Calculated properties

- the reaction HI* → H* + I* on Mo(110) precovered with 2.3 acac per nm², 1.75 nm² cell, acac: acetylacetonate: RPBE//rev-vdW-DF2 (remark: the layer has a lower arrangement that the search missed; the saddle is mainly another motion than the bond's breaking; the reactant is unbound in this method, so this means little) activation energy (E_a) relative to the adsorbed reactant state 0.54 eV
- the fourth transition state in the aqueous cleavage of the Si-N bond of Si(NHSiH3)2F-NHSiH3 (a cluster model of silicon nitride) by water (helped by acetic acid), 3 further explicit waters, etchant at 1 mol/L, associative path; at this point: Si-N breaks: ωB97M-V/SMD//B3LYP-D4 WBI of the Si–N bond to the leaving group 0.12, q_IAO(central Si) 1.86 e, intrinsic atomic orbital (IAO) charge of the departing nitrogen -1.00 e